{"formula": "amorphous In-Ga-Zn oxide (In:Ga:Zn = 2:2:1)", "case": "O atom (neighbours Ga at 1.89 Å (which has 4 O), In at 2.13 Å (5 O), In at 2.27 Å (5 O), In at 2.32 Å (5 O)), defect-free, quenched sample 7", "xc": "HSE06 ΔSCF on r²SCAN geometries", "remark": "not checked against measurements; a learned potential made the glass", "O 1s core-level binding energy shift relative to the O average in the defect-free film [eV]": 0.38}
{"formula": "a-SiO2 (4.1 Si-CH3/nm²)", "case": "O atom (in C7H6O; bonded to C, and to Si of the surface) of reacted benzaldehyde (turned into C8H9O (with CH3 from the slab, on Si)), θ = 0.69 nm⁻²", "xc": "PBEsol ΔSCF on r²SCAN+rVV10 geometries", "remark": "not checked against measurements; one small patch, and a learned potential made the glass; other products may be lower", "core-level O 1s binding-energy shift (relative to O bonded to C in gaseous benzaldehyde) [eV]": -0.61}
{"formula": "HfSiO4/Si(001)", "case": "O atom (bonded to 2 Si at 1.64 to 1.65 Å with an angle of 141°; 0.1 Å into the Si from the interface) in a stack", "xc": "HSE06 ΔSCF", "remark": "atoms' shifts narrowly missed their lab check; one small model of the interface; includes this model's interface dipole", "ΔBE(O 1s) vs. the amorphous HfSiO4 interior mean [eV]": -0.45}
{"formula": "p(2×2)-O/Ir(111) (0.25 ML, fcc hollow)", "case": "O atom (bonded to C; O-C 1.17 Å) of intact adsorbed CoCp(CO)2, θ = 0.98 nm⁻²", "xc": "RPBE ΔSCF on r²SCAN+rVV10 geometries", "remark": "not checked against measurements; partly dissociated, with a bond stretched by over 18%; at best metastable, as a reacted form is lower; a bond of the surface opens", "core-level O 1s binding-energy shift (relative to O bonded to C in gaseous CoCp(CO)2, after adding the adsorbate-free surface's work function) [eV]": -2.35}
{"formula": "amorphous InGaZnO_x (In/Ga/Zn molar ratio 1/3/2)", "case": "O atom (of a hydroxyl; neighbours Zn at 2.04 Å (which has 4 O), In at 2.13 Å (5 O), Zn at 2.36 Å (5 O); H at 0.971 Å; 0.97 Å from the defect) at interstitial H (charge +1; as a hydroxyl; nearest metals Zn at 2.4 Å, Zn at 2.5 Å, In at 2.6 Å, Zn at 2.7 Å and Zn at 3.0 Å)", "xc": "LAK ΔSCF on r²SCAN geometries", "remark": "a learned potential made the glass; without the cell's charged background, about 0.2 eV higher per unit of positive charge", "O 1s core-level binding energy shift relative to the O average in the defect-free film [eV]": 1.37}
{"formula": "InGaZnO4 (amorphous)", "case": "O atom (neighbours Ga at 1.89 Å (which has 4 O), In at 2.05 Å (5 O), In at 2.22 Å (5 O); 1.94 Å from the defect) at an O vacancy holding one H (charge -1; as H on metal; the missing O was bonded to 2 In and 1 Ga; nearest metals Ga at 2.1 Å, Ga at 2.3 Å, In at 2.6 Å, In at 2.8 Å and In at 3.5 Å)", "xc": "LAK ΔSCF on r²SCAN geometries", "remark": "not checked against measurements; a learned potential made the glass; it may ionize in a larger cell; metals trap two of the electrons, and in HSE06 such forms are almost never as stable as charge +1; without the cell's charged background, about 0.2 eV higher per unit of positive charge", "O 1s core-level binding energy shift relative to the O average in the defect-free film [eV]": -0.06}
{"formula": "clean RuAl(110) slab", "case": "O atom (bonded to C, and to Al and Ru of the surface) of intact adsorbed HCOOH, θ = 1.00 nm⁻²", "xc": "r²SCAN ΔSCF on r²SCAN+rVV10 geometries", "remark": "not checked against measurements; at best metastable, as a reacted form is lower", "BE(O 1s) + Φ(adsorbate-free surface) − BE(O 1s, O bonded to C in HCOOH gas) [eV]": -2.76, "O 1s binding-energy shift excluding final-state relaxation, relative to O bound to C in gaseous HCOOH and aligned to the vacuum level by adding the adsorbate-free work function [eV]": 1.53, "final-state relaxation contribution to the O 1s chemical shift from oxygen bonded to carbon in the free HCOOH molecule, vacuum-referenced by adding the adsorbate-free surface's work function [eV]": -4.29}
{"formula": "hafnium zirconate", "sg": "Pc, #7", "case": "O-W pair (O_i–W_Hf), polar orthorhombic phase, Hf and Zr in alternate (001) planes, charge +2, on the O site with 2 Zr at 2.04 to 2.16 Å and 1 Hf at 2.13 Å, atom: O with 1 O at 1.44 Å, 2 Zr at 2.11 to 2.15 Å and 1 Hf at 2.70 Å, part of the defect", "xc": "PBEsol ΔSCF on r²SCAN geometries", "remark": "such values missed their lab check", "O 1s BE shift referenced to the mean over O sites in the pristine host [eV]": 2.51}
{"formula": "amorphous InGaZnO_x (In/Ga/Zn molar ratio 2/1/1)", "case": "O atom (neighbours Ga at 1.85 Å (which has 4 O), Zn at 1.99 Å (4 O), In at 2.12 Å (6 O), In at 2.33 Å (5 O)), non-defective cell, melt-quench realization 5", "xc": "r²SCAN ΔSCF", "remark": "not checked against measurements; a learned potential made the glass", "O 1s core-level binding energy shift relative to the O average in the defect-free film [eV]": 0.31}
{"formula": "amorphous SiO2 on amorphous InGaZnO4 (model 2)", "case": "O atom (bonded to 1 Si at 1.62 Å and 2 In at 2.25 to 2.32 Å; 4.1 Å from the defect's centre; 0.5 Å into the amorphous InGaZnO4 from the interface) at an O vacancy with added H (charge +1; 2.8 Å into the amorphous SiO2 from the interface) in a stack", "xc": "r²SCAN ΔSCF on HSE06 geometries", "remark": "atoms' shifts narrowly missed their lab check; one small model of the interface; atoms move off their sites", "XPS binding-energy shift of O 1s from the same atom's defect-free value [eV]": 0.21}
{"formula": "C-type yttrium(III) oxide", "case": "Y-site Sb (SbY), charge -2, on the Y site with 6 O at 2.25 to 2.33 Å, atom: O with 1 Sb at 2.11 Å and 3 Y at 2.20 to 2.32 Å, 2.1 Å from the defect", "xc": "r²SCAN ΔSCF", "remark": "such values missed their lab check", "change in oxygen 1s binding energy from its perfect-crystal value [eV]": -0.31, "initial-state O 1s binding-energy shift with respect to the pristine crystal [eV]": -0.07, "core-hole screening component of the oxygen 1s XPS chemical shift vs. the defect-free crystal [eV]": -0.24}
{"formula": "amorphous In-Ga oxide (In:Ga = 1:1)", "case": "O atom (neighbours Ga at 1.86 Å (which has 4 O), In at 2.12 Å (5 O), In at 2.24 Å (6 O), In at 2.59 Å (6 O)), defect-free, quenched sample 2", "xc": "LAK ΔSCF on r²SCAN geometries", "remark": "not checked against measurements; a learned potential made the glass", "O 1s core-level binding energy shift relative to the O average in the defect-free film [eV]": 0.13}
{"formula": "monoclinic ZrO2", "sg": "P21/c", "case": "C on O's site next to Ge on Zr's site, charge +2, on the O site with 3 Zr at 2.05 to 2.16 Å, atom: O with 1 C at 1.28 Å and 2 Zr at 2.21 to 2.46 Å, 1.3 Å from the defect", "xc": "PBEsol ΔSCF on r²SCAN geometries", "remark": "such values missed their lab check", "ΔEB(O 1s) relative to the same site in the perfect lattice [eV]": 2.90, "O 1s BE shift referenced to the mean over O sites in the pristine host [eV]": 2.68}
{"formula": "bare Mo(110)", "case": "O atom (bonded to H and C, and to Mo of the surface) of intact adsorbed BuOH, coverage 0.89 per nm²", "xc": "PBEsol ΔSCF on r²SCAN+rVV10 geometries", "remark": "not checked against measurements", "core-level O 1s binding-energy shift (relative to O bonded to H and C in gaseous BuOH, after adding the adsorbate-free surface's work function) [eV]": -0.49}
{"formula": "wurtzite beryllia", "case": "interstitial H atom (H_i), charge -1, atom: O with 4 Be at 1.58 to 1.68 Å, 2.0 Å from the defect", "xc": "PBEsol ΔSCF on r²SCAN geometries", "remark": "such values missed their lab check", "change in oxygen 1s binding energy from its perfect-crystal value [eV]": -1.12}
{"formula": "amorphous Ga-Zn oxide (Ga:Zn = 2:1)", "case": "O atom (neighbours Ga at 1.84 Å (which has 4 O), Ga at 1.86 Å (4 O), Ga at 2.03 Å (5 O); 2.8 Å from the defect) at interstitial H (charge -1; as H on metal; nearest metals Ga at 1.6 Å, Zn at 1.8 Å, Ga at 2.9 Å, Ga at 3.2 Å and Zn at 3.2 Å)", "xc": "HSE06 ΔSCF on r²SCAN geometries", "remark": "not checked against measurements; a learned potential made the glass; usually not the lowest form at this charge; includes a lasting rearrangement of the glass; without the cell's charged background, about 0.2 eV higher per unit of positive charge", "O 1s core-level binding energy shift relative to the O average in the defect-free film [eV]": 0.26}
{"formula": "bixbyite indium sesquioxide", "case": "In-site Zn (ZnIn), charge -1, on the In site with 6 O at 2.18 Å, atom: O with 3 In at 2.11 to 2.20 Å and 1 Zn at 2.17 Å, 2.2 Å from the defect", "xc": "PBEsol ΔSCF on r²SCAN geometries", "remark": "such values missed their lab check", "change in oxygen 1s binding energy from its perfect-crystal value [eV]": -0.63}
{"formula": "Al2O3 on cation-terminated In0.5Ga0.5As(001)", "case": "O atom (bonded to 3 Al at 1.79 to 1.81 Å; 2.5 Å from the defect's centre; 2.6 Å into the amorphous Al2O3 from the interface) at an O vacancy (charge +2; 3.3 Å into the amorphous Al2O3 from the interface) in a stack", "xc": "r²SCAN ΔSCF on HSE06 geometries", "remark": "atoms' shifts narrowly missed their lab check; one small model of the interface; the alloy is an ordered stand-in", "XPS binding-energy shift of O 1s from the same atom's defect-free value [eV]": 0.93}
{"formula": "amorphous HfO2 on an amorphous In3GaZn2O8 substrate", "case": "O atom (bonded to 1 Ga at 1.85 Å and 2 Hf at 2.00 to 2.15 Å; 0.4 Å into the amorphous HfO2 from the interface) in a stack", "xc": "r²SCAN ΔSCF on HSE06 geometries", "remark": "atoms' shifts narrowly missed their lab check; one small model of the interface; includes this model's interface dipole", "ΔBE(O 1s) vs. the amorphous In3GaZn2O8 interior mean [eV]": 0.53}
{"formula": "amorphous InGaZnO_x (In/Ga/Zn molar ratio 4/1/1)", "case": "O atom (neighbours Ga at 1.79 Å (which has 4 O), Zn at 1.90 Å (4 O), In at 2.06 Å (6 O)), non-defective cell, melt-quench realization 1", "xc": "HSE06 ΔSCF on r²SCAN geometries", "remark": "not checked against measurements; a learned potential made the glass", "O 1s core-level binding energy shift relative to the O average in the defect-free film [eV]": 0.45}
{"formula": "amorphous InGaZnO_x (In/Ga/Zn molar ratio 4/2/3)", "case": "O atom (neighbours Ga at 1.92 Å (which has 4 O), Zn at 1.96 Å (3 O), Zn at 2.00 Å (4 O), Zn at 2.13 Å (4 O); 2.62 Å from the defect) at an O vacancy holding one H (charge +1; as H on metal; the missing O was bonded to 2 In and 2 Zn; nearest metals In at 2.0 Å, Zn at 2.2 Å, In at 2.3 Å, Zn at 2.6 Å and In at 3.4 Å)", "xc": "HSE06 ΔSCF on r²SCAN geometries", "remark": "not checked against measurements; a learned potential made the glass; without the cell's charged background, about 0.2 eV higher per unit of positive charge", "O 1s core-level binding energy shift relative to the O average in the defect-free film [eV]": 0.52}
{"formula": "wurtzite ZnO", "sg": "P63mc", "case": "Nb on Zn's site, charge +3, atom: O with 1 Nb at 1.89 Å and 3 Zn at 2.09 to 2.22 Å, 1.9 Å from the defect", "xc": "r²SCAN ΔSCF", "remark": "such values missed their lab check", "change in oxygen 1s binding energy from its perfect-crystal value [eV]": 2.10, "initial-state O 1s binding-energy shift with respect to the pristine crystal [eV]": 2.27, "core-hole screening component of the oxygen 1s XPS chemical shift vs. the defect-free crystal [eV]": -0.17}
{"formula": "(-111)-oriented monoclinic HfO2 after surface hydroxylation (2.3 × 10¹⁴ terminal and 2.3 × 10¹⁴ bridging OH groups/cm²)", "case": "O atom (bonded to C) of intact adsorbed CO, θ = 0.76 nm⁻²", "xc": "PBEsol ΔSCF on r²SCAN+rVV10 geometries", "remark": "not checked against measurements; less sure, as electrons probably drifted into a level that the hole pulls down", "ΔBE(O 1s) vs. O bonded to C in CO(g) [eV]": -2.42}
{"formula": "m-HfO2(001) with TiN(111) top and bottom electrodes", "case": "O atom (bonded to 3 Hf at 2.00 to 2.14 Å; 3.1 Å into the monoclinic HfO2(001) from the electrode's outer plane) in a stack", "xc": "LAK ΔSCF on r²SCAN geometries", "remark": "atoms' shifts narrowly missed their lab check; one small model of the interface; the shift's zero is unsure by a few tenths of an eV", "ΔBE(O 1s) vs. the mean in monoclinic HfO2(001) at 3–5.5 Å from the metal [eV]": -0.56}